We ran DFT-PBEsol on Y2Pt4ZnPb3 (space group P-4m2) and found that its R(589 nm) is 58.41 %, its real refractive index (589 nm) is 2.836, its extinction coefficient at 589 nm is 3.544, its real refractive index (193 nm) is 1.391 and its extinction coefficient at 193 nm is 2.099.